{"formula": "cassiterite (tin dioxide)", "case": "Ga_Sn–N_O pair, charge -1, spin 1/2, about C2v symmetry, nucleus: Sn with 5 O at 2.07 to 2.09 Å and 1 N at 2.11 Å, 2.11 Å from the atom with the most spin, mean of 2 alike", "xc": "HSE06", "remark": "the isotropic part lacks core polarization", "a_iso(¹¹⁹Sn) [MHz]": 437, "A_dip(¹¹⁹Sn) (A∥ = A_iso + 2A_dip) [MHz]": 11.1}
{"formula": "α-cristobalite SiO2(101) with 4.9 single silanols per nm²", "case": "reaction O-Zr(NEtMe)3* + H2O + H2O → O-Zr(NEtMe)2(OH)* + HNEtMe + H2O (co-reactant's ligand exchange; following O-H* + Zr(NEtMe)4 → O-Zr(NEtMe)3* + HNEtMe; the grafted Zr is bonded to one O and one OH of the surface), 1.63 nm² cell", "xc": "r2SCAN+rVV10", "remark": "other bonds change too", "lower bound on the imaginary frequency of the transition state [1/cm]": 661}
{"formula": "4H-silicon carbide", "case": "Si_C–Si_C pair, 4H polytype, charge +2, on the C site with 4 Si at 1.88 to 1.90 Å, atom: Si with 5 Si at 2.18 to 2.55 Å, part of the defect", "xc": "PBEsol ΔSCF on r2SCAN geometries", "remark": "such values missed their lab check; the frozen core may make Si's shifts 10 to 20% too large", "Si 2p core-level binding energy shift relative to the average over Si sites in the perfect crystal [eV]": -0.84}
{"formula": "amorphous oxide with a metal composition of In:Ga:Zn = 3:1:1", "case": "Ga atom (bonded to 4 O; 3.86 Å from the defect) at an O vacancy with one H 2.8 Å away (charge -1; as H on metal; the missing O was bonded to 3 In and 1 Ga; the metals nearest to the vacant site are Ga at 1.4 Å, In at 2.0 Å, In at 2.5 Å, In at 3.6 Å and Ga at 3.9 Å)", "xc": "r2SCAN", "remark": "not checked against measurements; a learned potential made the glass; metals trap two of the electrons, and in HSE06 such forms are almost never as stable as charge +1; without the cell's charged background, about 0.2 eV higher per unit of positive charge; with the core hole its sign may differ", "initial-state Ga 1s core-level binding energy shift relative to the Ga average in the defect-free film [eV]": -0.28, "initial-state chemical shift of the Ga 1s XPS binding energy from the same atom's defect-free value [eV]": -0.13}
{"formula": "V_O–N complex near the a-Al₂O₃/bixbyite In₂O₃(001) interface", "case": "distance from interface 1 into the amorphous Al₂O₃: 1.2 Å", "xc": "HISS", "remark": "one site in one model; shallow levels aren't counted; the passivant doesn't stay bonded at the defect; includes a wider rearrangement of the stack; a more oxidized form may be more stable", "energetically favoured defect charge with the Fermi level at the VB edge of bixbyite-type In₂O₃ [e]": 5}
{"formula": "O vacancy near the SiO₂/Si₀.₅Ge₀.₅(001) interface, with Si₀.₅Ge₀.₅ strained to Si", "case": "2-coordinate site (bonded to Si) in a-SiO₂, 0.4 Å away from interface 1, electron chemical potential at the Si₀.₅Ge₀.₅ VBM, O₂ molecules as reservoir", "xc": "HISS", "remark": "one site in one model; not checked against measurements", "formation energy of the +2 charge state [eV]": 8.14, "formation energy of the +1 charge state [eV]": 8.10, "formation energy of the 0 charge state [eV]": 5.25}
{"formula": "Cl substituting for Si at the coincidence interface of Si-terminated NiSi2(111) with Si-terminated 3C-SiC(111)", "case": "one solute atom per 1.13 nm², matched at 9:13 surface cells, rotated by 13.9°, SiC strained by 2.9% and 2.9%", "xc": "r2SCAN", "remark": "not checked against measurements; an idealized interface, with no sites tried inside the SiC; the conductor would break within itself first", "surface segregation energy of a substitutional solute from bulk NiSi₂ onto the NiSi₂ fracture surface (< 0 when bound) [eV]": -3.10}
{"formula": "O vacancy with 2 H atoms added near the interface between amorphous SiO₂ and β-Ga₂O₃(-201)", "case": "1.0 Å on the β-Ga₂O₃ side of interface 1", "xc": "HSE06", "remark": "one site in one model; includes a wider rearrangement of the stack; its depth differs with its charge; not checked against measurements", "total energy gain from adding 2 free H atoms, charge state +2 throughout [eV]": 5.24, "total energy gain from adding 2 free H atoms, charge state +1 throughout [eV]": 5.21}
{"formula": "indium gallium oxide (amorphous, 1 In per 5 Ga)", "case": "In atom (with a share of the trapped electrons; neighbours O at 2.18, 2.19, 2.19, 2.21 and 2.53 Å; nearest metal In at 2.86 Å; 3.7 Å from the defect) at interstitial H (charge -1; as a hydroxyl; nearest metals Ga at 2.5 Å, Ga at 2.6 Å, Ga at 2.8 Å, Ga at 3.0 Å and Ga at 3.2 Å)", "xc": "LAK on r2SCAN geometries", "remark": "such values missed their lab check, which had only other elements; a learned potential made the glass; metals trap two of the electrons, and in HSE06 such forms are almost never as stable as charge +1; includes a lasting rearrangement of the glass", "nuclear quadrupole interaction constant C_Q(¹¹⁵In) [MHz]": 189, "quadrupolar asymmetry": 0.54}
{"formula": "Sr and Hf co-doped wurtzite GaN (12.5% and 12.5% of cation sites, respectively)", "case": "stress-free, one Ga₃₆Sr₆Hf₆N₄₈ SQS, homogeneous ferroelectric reversal along the path through the layered-hexagonal nonpolar reference", "xc": "r2SCAN", "remark": "the same calculation in r2SCAN+rVV10 missed its lab check; real films switch at far lower fields", "intrinsic E_c from the steepest slope of the path (forward) [MV/cm]": 29.0, "E_c,int from the path's maximum slope, backward direction [MV/cm]": 28.9}
{"formula": "CHF₃/InP(110) adsorption system with a bare substrate", "case": "0.68 intact molecules per nm²", "xc": "RPBE-D3//r2SCAN+rVV10", "remark": "the same calculation in r2SCAN+rVV10 missed its lab check", "adsorption energy E_ads (negative = exothermic) [eV]": -0.19}
{"formula": "Ge_2Si≡Ge• centre near the interface of SiO₂ on relaxed Si₀.₂₅Ge₀.₇₅(001)", "case": "0.5 Å into the Si0.25Ge0.75 from interface 2, total charge 0, reaction: Ge-H → bare Ge + H in a nearby bond", "xc": "r2SCAN + harmonic transition-state theory", "remark": "one path at one site in one model; more than one step, with one saddle converged; only H's modes are counted; no tunnelling; the same calculation in HSE06 missed its lab check", "kinetic isotope effect on the reverse rate constant, k_H/k_D, at 125 °C": 1.6, "kinetic isotope effect on the reverse rate constant, k_H/k_D, at 400 °C": 1.5}
{"formula": "monoclinic zirconia", "case": "Si_Zr–Ti_Zr pair, charge +1, spin 1/2, about C1 symmetry, nucleus: Ti with 6 O at 1.81 to 2.29 Å, part of the defect, 4.85 Å from the atom with the most spin", "xc": "r2SCAN on HSE06 geometries", "remark": "transition-metal guests' couplings missed their lab check; a lower, rearranged state exists; in a test radical the isotropic part was over 25% off the all-electron value", "⁴⁷Ti isotropic hyperfine coupling constant [MHz]": 0.11, "A_dip(⁴⁷Ti) (A∥ = A_iso + 2A_dip) [MHz]": -0.07}
{"formula": "atomic Cl adsorbed on Si-terminated Mo3Si(110) precovered with 5.9 Si per nm²", "case": "1.35 nm² cell", "xc": "rev-vdW-DF2", "q_ads (Bader) [e]": -0.73, "Δφ on adsorption [eV]": 0.28, "highest harmonic wavenumber of the adsorbate [1/cm]": 304}
{"formula": "NH₂/H-terminated AlN(10-10) (one NH₂ on each top-layer Al, one H on each top-layer N)", "case": "Cl atom (bonded to Al) of intact adsorbed AlCl3, adsorbate coverage of 1.08 per nm²", "xc": "r2SCAN ΔSCF on r2SCAN+rVV10 geometries", "remark": "its lab check passed, but had no case like this", "binding energy E_b of the chlorine 2p3/2 level with respect to the vacuum level of the surface without adsorbates (calibrated to one measured line) [eV]": 202.19}
{"formula": "antiferrodistortive strontium titanate", "case": "Tc_Ti, spin-polarized, total moment 1 μB at charge state +2 and 2 μB at charge state +1", "xc": "DD-r2SCAN", "remark": "depends on the cell's size; may include a distortion of the host itself", "transition level ε(+2/+1) measured from the VBM [eV]": 1.54, "transition level ε(+2/+1) measured down from the CBM [eV]": 2.21}
{"formula": "an O vacancy in amorphous Sn-Zn oxide (Sn:Zn = 2:1)", "xc": "HSE06", "remark": "a learned potential made the glass; not checked against measurements", "site-to-site spread (SD) of the lowest single-jump vacancy barrier, q = +2 [eV]": 0.43}
{"formula": "bare MgO(100)", "case": "one impact of a neutral 15 eV Ar atom, incident along the normal, aimed at a point 0.1 Å from the middle of the widest gap between the top atoms, on a line that passes 1.40 Å from O at the top and 1.45 Å from Mg at the top, slab at 0 K", "xc": "r2SCAN molecular dynamics", "remark": "the total energy wasn't well conserved; one trajectory, not a mean", "residual kinetic energy of the retained atoms when the run ends at 230 fs [eV]": 4.11, "final ΔE_pot (t = 230 fs) [eV]": 4.17, "dissipated energy E_diss from damping that mimics the surrounding solid (end of run, 230 fs) [eV]": 2.21}
{"formula": "β-Ga2O3 (C2/m) with I on 5.56% of the O sites (3.2×10²¹ cm⁻³)", "case": "periodic array of neutral dopants, site beside 3 Ga (1 of them tetrahedral), at the undoped r2SCAN lattice, no spin-orbit coupling", "xc": "HSE06 on r2SCAN geometries", "remark": "not checked against measurements", "penetration of the Fermi level into the rigid conduction band of the undoped host filled with as many electrons [eV]": 1.933, "g(E_F) of the undoped host in the rigid-band model at equal electron concentration [per eV per cm³]": 3.4e+21}
{"formula": "the reaction SiBr2N(CH3)2* → N(CH3)2* + SiBr2* on Si-terminated HfSi(210) (axes b < c < a)", "xc": "optB88-vdW//rev-vdW-DF2", "remark": "not checked against measurements; a bond is so stretched that an adsorbate may be little more than its pieces", "reaction energy for separately adsorbed reactants and products [eV]": -0.08}
{"formula": "Ti₂CN", "sg": "I4₁/amd, no. 141", "case": "B trapped at a vacancy of N, B coordinated by 6 Ti, one C_N antisite, vacancy formation included, B from B₂H₆ releasing H₂, removed N referenced to elemental N", "xc": "r2SCAN+rVV10 on rescaled r2SCAN geometries", "remark": "not checked against measurements", "energy of solution ΔE_sol (ZPE not included) [eV]": 3.10, "solution energy with zero-point vibrational energy (ZPVE) evaluated at the r2SCAN level [eV]": 2.78}
{"formula": "CH₃CHCHC(ads) → CH₂CHCHC(ads) + H(ads) on NiSi(010) (Ni/Si termination, b < a < c)", "xc": "harmonic transition-state theory on r2SCAN+rVV10//rev-vdW-DF2", "remark": "the same calculation in rev-vdW-DF2 missed its lab check on barriers", "log10 of the forward rate constant in s⁻¹ at 200 °C": 2.2, "log10 of the forward rate constant in s⁻¹ at 300 °C": 4.1, "log10 of the forward rate constant in s⁻¹ at 400 °C": 5.5, "log10 of the site-normalized backward rate constant in s⁻¹ at unit coverages, 300 °C": 2.8}
{"formula": "gallium phosphide", "sg": "F-43m, no. 216", "case": "Ni on Ga's site at the P core of the 90° Shockley partial, Burgers vector 1/6⟨112⟩, line along ⟨110⟩, glide plane (111), core structure: glide set, with the double-period reconstruction, one defect per 15.4 Å of line", "xc": "r2SCAN", "remark": "not checked against measurements; includes the potential of a charged line, which depends on the cell", "charge transition level ε(-1/-2) at the dislocation core, relative to the bulk VBM [eV]": 0.71}
{"formula": "reaction MoCp2* → Mo(Cp)* + (Cp)* on Mo(321)", "xc": "harmonic transition-state theory on optB88-vdW//rev-vdW-DF2", "remark": "the same calculation in rev-vdW-DF2 missed its lab check on barriers; an adsorbate's ring lies on the surface, and has nearly left its metal; the barrier may be too low, as DFT didn't follow the whole path", "log10 of the forward rate constant in s⁻¹ at 200 °C": 10.3, "log10 of the forward rate constant in s⁻¹ at 300 °C": 10.8, "log10 of the forward rate constant in s⁻¹ at 400 °C": 11.1}
{"formula": "ruthenium monosilicide", "sg": "Pm-3m, no. 221", "case": "free-standing 2.27 nm thick (110) film, thickness of 11 atomic planes", "xc": "r2SCAN", "N(E_F) [states/(eV atom)]": 0.203}
{"formula": "gas-phase abstraction Ru(CH3)Cp(CO)2 + O → Ru(CH2)Cp(CO)2 + OH", "xc": "ωB97M-V//ωB97X-D3(BJ)", "Eckart tunneling coefficient of the highest-lying transition state at 100 °C": 1, "Eckart tunneling coefficient of the highest-lying transition state at 200 °C": 1, "Eckart tunneling coefficient of the highest-lying transition state at 300 °C": 1, "Eckart tunneling coefficient of the highest-lying transition state at 400 °C": 1}
{"formula": "arsenic on the gallium site near the interface of Al₂O₃ on cation-terminated In₀.₅Ga₀.₅As(001)", "case": "0.6 Å into the In₀.₅Ga₀.₅As from interface 1, the upper cation-terminated (001) face of In₀.₅Ga₀.₅As against Al₂O₃, site bonded to 2 As + 2 O", "xc": "HISS", "remark": "one site in one model; one charge is only metastable; not converged with the cell's size; the same calculation in HSE06 missed its lab check", "trap energy E_T − E_V for the 0/-1 transition, with respect to the In₀.₅Ga₀.₅As valence band [eV]": 1.81, "trap energy E_T − E_V for the 0/-2 transition, with respect to the In₀.₅Ga₀.₅As valence band [eV]": 1.86}
{"formula": "amorphous Si₂N₂O with surface densities of 1.7 NH₂, 3.4 OH and 3.4 NH per nm²", "case": "C atom (bonded to 3 H and Ga; one of 3 alike) of intact adsorbed GaMe3, adsorbate coverage of 0.85 per nm²", "xc": "r2SCAN on r2SCAN+rVV10 geometries", "remark": "one small patch, and a learned potential made the glass; the surface is metastable, as it has a lower form", "Bader atomic charge q(C) in the electronic ground state [e]": -0.42, "QTAIM charge of C in the presence of the core hole, including the hole's charge [e]": -1.22, "gain in QTAIM electron population of the adsorbate due to the core hole (exaggerates the charge transfer)": 0.09, "initial-state C 1s CLS range over like atoms (max − min) [eV]": 0.15}
{"formula": "cubic gallium arsenide", "case": "W_Ga, net charge +1, total spin 1, approximate point group Td", "xc": "HSE06", "summed spin population Σρ(As) [electrons]": 0.05, "summed spin population Σρ(Ga) [electrons]": 0.28, "summed spin population Σρ(W) [electrons]": 1.67}
{"formula": "wurtzite zinc oxide", "case": "Ag_Zn–V_Zn pair, spin-polarized, total moment 1 μB at charge state 0 and 0 μB at charge state -1", "xc": "DD-r2SCAN + one-dimensional multiphonon theory with HSE06 coupling", "remark": "a lower electronic state was found; from an extrapolated curve; such values missed their lab check badly, and real capture can be far faster", "direct multiphonon hole capture cross-section at 300 K, charge state -1 [cm²]": 3.3e-15}
{"formula": "abstraction MoF₆(g) + GeH₃(g) → MoF₅(g) + GeH₃F(g)", "xc": "ωB97M-V//ωB97X-D3(BJ)", "remark": "this method missed its lab check on transition metals' reaction enthalpies", "ΔH_rxn at 298 K [kJ/mol]": -183.5, "Gibbs free energy of reaction at 100 °C and 1 bar [kJ/mol]": -196.6, "Gibbs free energy of reaction at 200 °C and 1 bar [kJ/mol]": -199.8, "Gibbs free energy of reaction at 300 °C and 1 bar [kJ/mol]": -202.8, "Gibbs free energy of reaction at 400 °C and 1 bar [kJ/mol]": -205.7}
{"formula": "corundum (alumina)", "case": "Mo_Al, charge 0, spin 3/2, about C3 symmetry, nucleus: Mo with 6 O at 2.03 to 2.08 Å, part of the defect and with the most spin", "xc": "HSE06", "remark": "not checked against measurements", "⁹⁵Mo nuclear quadrupole coupling constant [MHz]": -0.64, "η_EFG": 0.00}